DFT results

FrNa2AsSe4 (I-42m)
functional: PBEsol
G_VRH: 6.51 GPa
Young's modulus E in the Hill approximation: 17.56 GPa
c11: 38.46 GPa
c12: 19.22 GPa
c13: 11.37 GPa

RbMgAsBr6 (P312)
functional: PBEsol
G_VRH: 6.19 GPa
Young's modulus E in the Hill approximation: 16.25 GPa
c11: 30.31 GPa
c12: 13.18 GPa
c13: 10.00 GPa
c33: 14.30 GPa

Ti4WCu3 (P4/mmm)
functional: PET-OMat-S (machine-learned potential)
G_VRH: 40.09 GPa
Young's modulus E in the Hill approximation: 109.0 GPa
c11: 171.1 GPa
c12: 129.4 GPa
c13: 108.6 GPa
c33: 144.9 GPa

C2INO (P-1)
functional: rVV10
G_VRH: 3.52 GPa
Young's modulus E in the Hill approximation: 9.38 GPa
Poisson's ratio from the Hill-averaged bulk and shear moduli: 0.333

Rb2La2SSe3 (P3m1)
functional: SevenNet-0+D3(BJ) (machine-learned potential)
G_VRH: 17.47 GPa
Young's modulus E in the Hill approximation: 45.16 GPa
c11: 59.39 GPa
c12: 26.09 GPa
c13: 24.84 GPa
c33: 56.42 GPa

CsNa2Bi (Fm-3m)
functional: SOGGA
G_VRH: 9.50 GPa
Young's modulus E in the Hill approximation: 24.00 GPa
c11: 33.96 GPa
c12: 8.36 GPa
c44: 7.77 GPa
Poisson's ratio from the Hill-averaged bulk and shear moduli: 0.263

SrAlSn3 (I4mm)
functional: PET-OMAD-S (machine-learned potential)
remark: doubtful: this method may have relaxed the cell to another structure than the given one
G_VRH: 11.31 GPa
Young's modulus E in the Hill approximation: 31.32 GPa

Hf3VC2N2 (P4mm)
functional: MACE-MPA-0 (machine-learned potential)
G_VRH: 148.7 GPa
Young's modulus E in the Hill approximation: 374.0 GPa
c11: 466.4 GPa
c12: 157.9 GPa
c13: 145.6 GPa
c33: 484.5 GPa

AgCuMgSiSe4 (I-4)
functional: PET-OMat-S (machine-learned potential)
G_VRH: 19.57 GPa
Young's modulus E in the Hill approximation: 52.44 GPa
c11: 73.70 GPa
c12: 48.72 GPa
c13: 44.62 GPa
c33: 69.08 GPa

Pb2Si5C (Cmm2)
functional: PET-OMat-S (machine-learned potential)
G_VRH: 21.90 GPa
Young's modulus E in the Hill approximation: 59.12 GPa
Poisson's ratio from the Hill-averaged bulk and shear moduli: 0.350
vL (polycrystal): 4.209 km/s
polycrystalline transverse sound velocity: 2.022 km/s
Debye temperature (elastic): 241.7 K

Na3Sr3Zn3BiAs2 (Imm2)
functional: PBEsol
G_VRH: 18.35 GPa
Young's modulus E in the Hill approximation: 46.36 GPa
Γ-point frequency of the computational cell's topmost phonon branch: 188.7 cm^-1
formation energy referenced to the F-43m phases of NaSrZnBi and NaSrZnAs: -5.050 meV per atom
Poisson's ratio from the Hill-averaged bulk and shear moduli: 0.263
vL (polycrystal): 3.451 km/s

Ti4CoPd (P4/mmm)
functional: MACE-MPA-0 (machine-learned potential)
G_VRH: 46.15 GPa
Young's modulus E in the Hill approximation: 126.2 GPa
c11: 242.3 GPa
c12: 106.8 GPa
c13: 140.8 GPa
c33: 172.4 GPa